Formula	Space group	System	Functional	Remark	Result
wurtzite GaN	P63mc	B on Ga's site next to Mn on Ga's site, charge +2, Cs symmetry, local vibrational mode: the 6th highest of 8 found about its light atoms, in a phonon gap	DFT-r2SCAN	its lab check passed, but had no case like this	change in harmonic wavenumber when the defect's boron-11 atom is replaced by boron-10 5.2 cm⁻¹
monoclinic HfO$_2$	#14	(Ba$_\text{Hf}$ + Nb$_\text{Hf}$) complex, charge -2, spin 1/2, about C1 symmetry, nucleus: O with 1 Nb at 2.06 Å and 2 Hf at 2.07 to 2.13 Å, 2.06 Å from the atom with the most spin	r²SCAN on HSE06 geometries	-	¹⁷O quadrupolar coupling constant C$_Q$ 1.84 MHz; Voronoi spin population of the atom 0.034 electrons